Formula; Symmetry; Theory; Frequency of the strongest IR mode [cm^-1]; Infrared intensity IIR of the strongest IR-active phonon [km/mol]; Total integrated IR intensity [km/mol]; Frequency of the highest polar LO mode [cm^-1]
rubidium tetrachlorocuprate(II) (Rb₂CuCl₄); Cmce; r2SCAN+rVV10 and HSE06; 232; 161; 659; 315
Ba₂LaTaO₆; R3̄; r²SCAN; 258; 2812; 12172; 657
CsGdZnSe3; Cmcm; r2SCAN+rVV10 and HSE06; 130; 361; 993; 244
AgInGeS4; I-4; r²SCAN; 368; 570; 1913; 403
MnSc₂SnO₆; R3; r2SCAN+U and HSE06; 423; 2810; 9314; 707
ZrPN₃; C2/c; r²SCAN; 949; 2227; 9276; 1150
Mg₂HgS₃; Fdd2; r²SCAN; 351; 339; 2227; 402
dilithium tetraborate (Li₂B₄O₇); I4₁cd; r²SCAN; 1359; 1762; 10555; 1492